First-principles data

Within hybrid DFT (HSE06), near-interface V_N, SiO2 on the polar faces of Al0.25Ga0.75N (0.7 Å into the Al0.25Ga0.75N from interface 2, the N face, (000-1), of Al0.25Ga0.75N against SiO2, at a site bonded to 1 Al + 2 Ga + 1 Si) (remark: one site in one model; the defect moves or rebonds away from this site; includes a wider rearrangement of the stack; this method missed its lab check; includes rebonding) is found to have an offset ΔQ of the potential energy minima in the configuration coordinate diagram, +3/+1 of 12.4 amu^½ Å. A defect pair of phosphorus incorporated on the carbon sublattice and arsenic incorporated on the silicon sublattice (P_{C}–As_{Si}) in 4H-CSi [P63mc] (on the hexagonal site of C and the quasi-cubic site of Si, net spin 0 μB at charge +2 and 1 μB at charge +1, in a metastable form at charge +2) was studied in HISS (remark: the same atoms are lower as another defect; one charge is never the lowest (negative U); the pair isn't bound at some charges), where its generalized coordinate change ΔQ, charge states +2/+1 equals 2.27 amu^½ Å and its maximum atomic displacement between charge states +2 and +1 equals 0.24 angstrom. Within hybrid DFT (HSE06), H interstitial near the amorphous La2O3/amorphous SiO2 interface (2.4 Å into the amorphous SiO2 from interface 1, bonded to 1 O at charge +1, bonded to 1 Si at charge -1) (remark: one site in one model; includes a wider rearrangement of the stack; not converged with the cell's size; this method missed its lab check; includes rebonding) is found to have an offset ΔQ of the potential energy minima in the configuration coordinate diagram, +1/-1 of 15.2 amu^½ Å. Within HISS, copper incorporated on the titanium sublattice (Cu_{Ti}) in rutile O2Ti (net spin 4 μB at charge +1 and 3 μB at charge 0) (remark: the same atoms are lower as another defect; depends on the cell's size) is found to have a generalized coordinate change ΔQ, charge states +1/0 of 3.02 amu^½ Å and a maximum atomic displacement between charge states +1 and 0 of 0.23 angstrom. Within hybrid DFT (HSE06), C on Si's site next to Ti on Si's site in beta-Si3N4 [P63/m] (net spin 1 μB at charge +1 and 0 μB at charge 0, in a metastable form at charge +1) is found to have a generalized coordinate change ΔQ, charge states +1/0 of 1.17 amu^½ Å and a maximum atomic displacement between charge states +1 and 0 of 0.11 angstrom. A defect pair of interstitial hydrogen and carbon incorporated on the silicon sublattice (H_{i}–C_{Si}) in zinc-blende Si0.5Ge0.5 [F-43m] (an ordered alloy, net spin 1 μB at charge 0 and 0 μB at charge -1, in a metastable form at charge -1) was studied in DD-r2SCAN (remark: the same atoms are lower as another defect), where its generalized coordinate change ΔQ, charge states 0/-1 equals 2.63 amu^½ Å and its maximum atomic displacement between charge states 0 and -1 equals 0.24 angstrom. Carbon incorporated on the oxygen sublattice (C_{O}) in rock-salt MgO (net spin 1 μB at charge -1 and 0 μB at charge -2) was studied in DD-r2SCAN, where its generalized coordinate change ΔQ, charge states -1/-2 equals 1.22 amu^½ Å and its maximum atomic displacement between charge states -1 and -2 equals 0.07 angstrom. A titanium monovacancy (V_{Ti}) in antiferrodistortive O3SrTi (net spin 1 μB at charge -3 and 0 μB at charge -4) was studied in DD-r2SCAN (remark: one charge is never the lowest (negative U); depends on the cell's size; may include a distortion of the host itself), where its generalized coordinate change ΔQ, charge states -3/-4 equals 3.38 amu^½ Å and its maximum atomic displacement between charge states -3 and -4 equals 0.26 angstrom.